Ta4AlSiC2 (P-6m2) by DFT (r2SCAN) => first-neighbor distance r(Ta–C) 2.18 Å, first-neighbor distance r(Ta–Si) 2.64 Å, first-neighbor distance r(Ta–Al) 2.84 Å
HoY2Ag3S6 (C2/m) by r2SCAN+rVV10 => first-neighbor distance r(Ho–S) 2.72 Å, first-neighbor distance r(Y–S) 2.74 Å, first-neighbor distance r(Ag–S) 2.78 Å
C16H8O10V2 (I4122) by r2SCAN+rVV10 => first-neighbor distance r(H–O) 0.96 Å, first-neighbor distance r(H–C) 1.08 Å, first-neighbor distance r(C–O) 1.26 Å, nearest-neighbour spacing d(C–C) 1.39 Å, first-neighbor distance r(V–O) 1.98 Å
Ba6Mg5Zn (Cmmm) by DFT (r2SCAN) => first-neighbor distance r(Ba–Zn) 3.62 Å, first-neighbor distance r(Ba–Mg) 3.67 Å
NiPd3 intermetallic (P6_3/mmc, No. 194) by DFT (r2SCAN) => nearest-neighbour spacing d(Pd–Pd) 2.68 Å, first-neighbor distance r(Ni–Pd) 2.70 Å
calcium vanadium oxide (CaV2O5) (Cmcm, No. 63) by r2SCAN+U => first-neighbor distance r(V–O) 1.62 Å, first-neighbor distance r(Ca–O) 2.24 Å
Sr2GdTaO6 (C2/m) by DFT (r2SCAN) => first-neighbor distance r(Ta–O) 1.99 Å, first-neighbor distance r(Gd–O) 2.27 Å, first-neighbor distance r(Sr–O) 2.50 Å
Sr3CuSb2O9 (C2/m) by DFT (r2SCAN) => first-neighbor distance r(Cu–O) 1.91 Å, first-neighbor distance r(Sb–O) 1.93 Å, first-neighbor distance r(Sr–O) 2.61 Å
Y3In4 intermetallic (R-3, No. 148) by DFT (r2SCAN) => first-neighbor distance r(Y–In) 3.12 Å, nearest-neighbour spacing d(In–In) 3.16 Å
lanthanum platinum phosphide (La2PtP2) (P6_3/mmc, No. 194) by DFT (r2SCAN) => first-neighbor distance r(Pt–P) 2.45 Å, first-neighbor distance r(La–P) 3.02 Å
Sc3MnRh4 intermetallic (P4/mmm, No. 123) by DFT (r2SCAN) => first-neighbor distance r(Mn–Rh) 2.70 Å, first-neighbor distance r(Sc–Rh) 2.73 Å
CsBiCdTe3 (Cmcm) by r2SCAN+rVV10 => first-neighbor distance r(Cd–Te) 2.81 Å, first-neighbor distance r(Bi–Te) 3.15 Å, first-neighbor distance r(Cs–Te) 3.83 Å
barium magnesium silicide (BaMg5Si2) (Immm, No. 71) by DFT (r2SCAN) => first-neighbor distance r(Mg–Si) 2.71 Å, first-neighbor distance r(Ba–Si) 3.49 Å
TiVMo14 intermetallic (Cmmm, No. 65) by DFT (r2SCAN) => nearest-neighbour spacing d(Mo–Mo) 2.70 Å, first-neighbor distance r(Ti–Mo) 2.72 Å, first-neighbor distance r(V–Mo) 2.72 Å
Sr2CaRh4Sn3 intermetallic (P-4m2, No. 115) by DFT (r2SCAN) => first-neighbor distance r(Rh–Sn) 2.63 Å, first-neighbor distance r(Ca–Rh) 2.77 Å, first-neighbor distance r(Sr–Sn) 3.44 Å
Sr2PdRhO6 (C2/m) by DFT (r2SCAN) => first-neighbor distance r(Rh–O) 1.88 Å, first-neighbor distance r(Pd–O) 1.98 Å, first-neighbor distance r(Sr–O) 2.46 Å
C12H12ClNO2S3 (P-1) by r2SCAN+rVV10 => first-neighbor distance r(H–N) 1.04 Å, first-neighbor distance r(C–H) 1.08 Å, first-neighbor distance r(C–O) 1.22 Å, nearest-neighbour spacing d(C–C) 1.35 Å, first-neighbor distance r(C–N) 1.36 Å, first-neighbor distance r(O–S) 1.52 Å
Nb2P (Pnma) by DFT (r2SCAN) => first-neighbor distance r(Nb–P) 2.50 Å
Rb3Dy2TmS6 (C2/m) by r2SCAN+rVV10 => first-neighbor distance r(Tm–S) 2.72 Å, first-neighbor distance r(Dy–S) 2.75 Å, first-neighbor distance r(Rb–S) 3.28 Å
SrCuGa2 intermetallic (R-3m, No. 166) by DFT (r2SCAN) => first-neighbor distance r(Cu–Ga) 2.51 Å, first-neighbor distance r(Sr–Ga) 3.28 Å
Y2Ni3 intermetallic (Immm, No. 71) by DFT (r2SCAN) => nearest-neighbour spacing d(Ni–Ni) 2.44 Å, first-neighbor distance r(Y–Ni) 2.80 Å
AuInGa intermetallic (F-43m, No. 216) by DFT (r2SCAN) => first-neighbor distance r(Au–Ga) 2.76 Å, first-neighbor distance r(Au–In) 2.76 Å
TaCu2 intermetallic (P6/mmm, No. 191) by DFT (r2SCAN) => nearest-neighbour spacing d(Cu–Cu) 2.45 Å, nearest-neighbour spacing d(Ta–Ta) 2.60 Å
yttrium cobalt selenide (Y2CoSe) (Cmcm, No. 63) by DFT (r2SCAN) => nearest-neighbour spacing d(Co–Co) 2.27 Å, first-neighbor distance r(Y–Co) 2.86 Å, first-neighbor distance r(Y–Se) 2.86 Å